Calculated properties

L12 TiPd3, Co_Ti, site fraction 1/8 by GGA-PBEsol => substitutional energy 2.69 eV
ilmenite-type calcium stannate, Co_Sn, site fraction 1/8 by GGA-PBEsol (remark: doubtful) => substitutional energy 3.38 eV
TiCu2Al4 [R3m], Zr substituting for Ti, 1 in 4 by HSE => substitutional energy 0.40 eV
HgGa4Sb4Se [No. 160], Al_Ga (site 4 of 4), site fraction 1/16 by DFT-LDA (remark: doubtful: it includes the strain energy of another functional's geometry) => substitutional energy -0.07 eV